Computed values

When SnCa2GeSe4 (space group P2/m) is calculated with hybrid DFT (HSE06), the bulk modulus is 54 GPa.

We ran DFT-PBEsol on Ca6SeTeS4 (space group C2) and found that its volume is 24.3 Å³ per atom.